[r2SCAN] Sn3P4 [R-3m]: V/N = 24.3 Å³ per atom